First-principles data

With r2SCAN, we obtain for the O-O pair (O_i–O_i) in m-hafnia (C1-symmetric defect with net charge -2) a bond length O-O (at the defect) of 1.439 Å and a net spin moment of 0 μB.